When neutral V(Si) in zircon-type hafnium orthosilicate (36-atom cell, chemical potentials of the pure elements) is calculated with PET-OMat-S (machine-learned potential), the E_f is 14.6 eV.

We ran SCAN on neutral Ga(Sb) in GaSb (gallium(III) antimonide) (P3m1, #156) (supercell of 36 atoms, under gallium-rich conditions) (remark: doubtful: it includes the strain energy of another functional's geometry) and found that its E_f is 0.9 eV.

When neutral V(Sn) in Sc2SnTe4 (R-3m, #166) (28-atom cell, chemical potentials of the pure elements) is calculated with MACE-MPA-0 (machine-learned potential) (remark: doubtful: it includes the strain energy of another functional's geometry), the E_f is -0.6 eV.

When a neutral Ag-on-In antisite in L12 Ag3In (Pm-3m) (32-atom cell, In-rich) is calculated with DFT-PBEsol (remark: doubtful: it includes the strain energy of another functional's geometry), the E_f is 0.0 eV.